Computed values

Pb₅SnO₈ in P2/m, no. 10 was studied in AMSET (on r²SCAN's bands), where its mobility of electrons in the cell equals 41.9 cm²/(V s) and its mobility of holes in the cell equals 42.8 cm²/(V s). Within AMSET (on r²SCAN's bands), Ga₂₇As₂₅N₂ in P1, no. 1 is found to have a mobility of electrons in the cell of 6740.2 cm²/(V s) and a mobility of holes in the cell of 352.8 cm²/(V s).